First-principles data

Q: What does r²SCAN+rVV10 give for a neutral sulfur-on-molybdenum antisite (S_Mo) (site 1 of 4) in ordered MoS₀.₅Te₁.₅ [Pmm2] (calculated in a cell of 24 atoms) (remark: doubtful: the moment doesn't fit the electron count, so bands are partly filled on this k-mesh)?
A: The net spin moment of the cell is 1.371 μB and the largest spin moment on one atom is 1.016 μB.

Q: What does LDA give for the (100) surface of Ga₂Al₃O₈ [C2/m] (9.0 Å slab) (remark: doubtful: it includes the strain energy of another functional's geometry)?
A: The surface energy is 1.23 J/m².

Task: estimate the r2SCAN result for a (001)-oriented film of ZrIr₂Si (around 10 Å in thickness, indices relative to the ordered structure's axes).
Answer: work function 4.45 eV

Task: estimate the PET-MAD-S 1.6 (machine-learned potential) result for Sc₄ZnPt₇ [Imm2] (intermediate pair configuration).
Answer: interaction energy of the pair (negative for attraction) 0.069 eV

Task: estimate the PET-OMat-S (machine-learned potential) result for BaSr₂Fe₃O₉ [P-3m1].
Answer: transverse speed of sound in a polycrystal 3.812 km/s and elastic Debye temperature 544.4 K

Task: estimate the PBEsol result for a neutral iron monovacancy (V_Fe) (site 3 of 3) in ScFe₃ [R-3m] (calculated in a cell of 36 atoms).
Answer: density of states within about 0.4 eV of the Fermi level 1.030 states/eV per atom, spin polarisation near the Fermi level -6.12 %, net spin moment of the cell 36.84 μB and largest spin moment on one atom 1.873 μB

Task: estimate the r2SCAN result for a neutral native hydrogen interstitial (Hᵢ) in NaCaIrH₆ [F-43m] (calculated in a cell of 72 atoms).
Answer: computed widest gap near the Fermi level 3.670 eV and computed gap between filled and empty levels 0.000 eV

Q: What does PBEsol give for Ca₂ZnGa₇ [P-4m2]?
A: The density of states within about 0.4 eV of the Fermi level is 0.239 states/eV per atom.